DFT results

- AgK2Cs3Sb2 (R-3m, rhombohedral), -1.5% biaxial strain parallel to (0001): HSE06 calculated lowest direct bandgap 1.970 eV, strain energy per atom 2.245 meV/atom, ⟨σ∥⟩ (tension positive) -0.586 GPa
- InLiF4 (Cmmm, orthorhombic): PBEsol+SOC hole effective mass (harmonic mean over directions) 1.721 m0